First-principles data

TlCoF₅ (C2/c)
functional: r2SCAN+U
calculated least direct gap: 1.23 eV
calculated band gap with spin-orbit coupling: 1.25 eV

NpHAt₂ (R3m)
functional: HSE06
calculated least direct gap: 2.84 eV

Sr₃ScAs₃ (Cmce)
functional: HSE06
calculated least direct gap: 1.93 eV
calculated band gap with spin-orbit coupling: 1.91 eV

CaIrF₆·2H₂O (P2₁/c)
functional: HSE06
calculated least direct gap: 2.21 eV

PaOCl (R-3m)
functional: HSE06
calculated least direct gap: 1.21 eV

LaH3 (Fm-3m)
functional: HSE06
calculated least direct gap: 0.43 eV
calculated band gap with spin-orbit coupling: 0.21 eV
calculated least direct gap with spin-orbit coupling: 0.40 eV
experimental value: optical gap 1.87 eV

CsMn₃O₆ (C2/m)
functional: HSE06
calculated least direct gap: 2.27 eV

NaTlCaCl4 (Imma)
functional: HSE06
calculated least direct gap: 5.37 eV
calculated band gap with spin-orbit coupling: 4.91 eV
calculated least direct gap with spin-orbit coupling: 5.05 eV

Na3Y3HfSe8 (R-3m)
functional: HSE06
calculated least direct gap: 2.30 eV
calculated band gap with spin-orbit coupling: 2.13 eV
calculated least direct gap with spin-orbit coupling: 2.13 eV

Ca8P5H (I-4)
functional: HSE06
calculated least direct gap: 2.46 eV
calculated band gap with spin-orbit coupling: 2.16 eV

FrCuCl₄ (C2/c)
functional: r2SCAN+rVV10
calculated least direct gap: 0.83 eV
calculated band gap with spin-orbit coupling: 0.80 eV
calculated least direct gap with spin-orbit coupling: 0.82 eV

Rb₂K₅Au₃O₂ (I4/mmm)
functional: HSE06
calculated least direct gap: 1.60 eV
calculated band gap with spin-orbit coupling: 1.47 eV
calculated least direct gap with spin-orbit coupling: 1.55 eV

Ba₃CaMo₂O₉ (C2)
functional: r2SCAN+U
calculated least direct gap: 1.02 eV

Tl₂CaGeBr₆ (R3)
functional: HSE06
calculated least direct gap: 3.93 eV
calculated band gap with spin-orbit coupling: 3.78 eV
calculated least direct gap with spin-orbit coupling: 3.78 eV

KGd(BH4)4 (P21/c)
functional: r²SCAN
calculated least direct gap: 4.38 eV

Tl2MgCl3F (Immm)
functional: HSE06
calculated least direct gap: 3.40 eV
calculated band gap with spin-orbit coupling: 2.91 eV
calculated least direct gap with spin-orbit coupling: 3.16 eV

YAgSe2 (P212121)
functional: GW (G0W0 from r2SCAN)
calculated least direct gap: 2.36 eV
quasiparticle weight at valence top: 0.77
quasiparticle weight at conduction bottom: 0.79
calculated band gap with spin-orbit coupling: 2.36 eV
calculated least direct gap with spin-orbit coupling: 2.36 eV

Sr2SeS (P4/nmm)
functional: HSE06
calculated least direct gap: 3.14 eV
calculated band gap with spin-orbit coupling: 3.01 eV
calculated least direct gap with spin-orbit coupling: 3.01 eV

K₂InNpBr₆ (P2₁/c)
functional: r2SCAN+U
calculated least direct gap: 2.61 eV
calculated band gap with spin-orbit coupling: 2.54 eV

CeSc₂WO₈ (Cmmm)
functional: HSE06
calculated least direct gap: 3.63 eV
calculated band gap with spin-orbit coupling: 3.56 eV
calculated least direct gap with spin-orbit coupling: 3.56 eV

Cs₂BaTa₂O₇ (I4/mmm)
functional: HSE06
calculated least direct gap: 3.97 eV
calculated band gap with spin-orbit coupling: 3.55 eV
calculated least direct gap with spin-orbit coupling: 3.89 eV

CsPaTe2Cl (P21/m)
functional: HSE06
calculated least direct gap: 2.33 eV

C₁₄H₁₆N₂O₂S₄ (P2₁/c)
functional: HSE06
calculated least direct gap: 2.80 eV
calculated band gap with spin-orbit coupling: 2.76 eV

Mg₂ZrO₄ (C2/m)
functional: GW (G0W0 from r2SCAN)
calculated least direct gap: 6.59 eV
quasiparticle weight at valence top: 0.78
quasiparticle weight at conduction bottom: 0.83
calculated band gap with spin-orbit coupling: 6.59 eV
calculated least direct gap with spin-orbit coupling: 6.59 eV